DFT results

Task: estimate the PET-OMat-S (machine-learned potential) result for HgCu<sub>2</sub>GeS<sub>2</sub>Te<sub>2</sub> (Fmm2) ((010) in-plane biaxial strain of +1.6%) (remark: without LO-TO splitting).
Answer: highest Γ-point phonon frequency 281 cm-1